In3Sc10Te3 (P-62m), Ga_In defect, 1-in-6 replacement / DFT (r2SCAN) / cell length a: 8.405 Å / length of lattice vector c: 5.994 Å / average of the 11 shortest interatomic distances from the doping site: 3.072 Å / change in cell volume per atom: -1.069 %
Al2Ga3PSb4 (R3m), (11-20) surface, 4.2 Å thin film / DFT (r2SCAN) / surface energy γ: 0.46 J/m2